First-principles data

With rev-vdW-DF2, we obtain for the reaction Ni(CO)* → Ni* + CO* on Al/Ni-terminated NiAl(110) precovered with 4.3 Al(CH3) per nm² (0.94 nm² cell) (remark: the barrier may be too high, as the path starts above the reactants' lowest state) a Ni-O distance in the transition state (breaking bond) of 2.30 Å, a magnitude of the transition state's imaginary frequency (rigid slab) of 46 cm-1, a net Bader charge on the adsorbate in the transition state of -1.60 e and a zero-point correction to the forward barrier of -0.04 eV.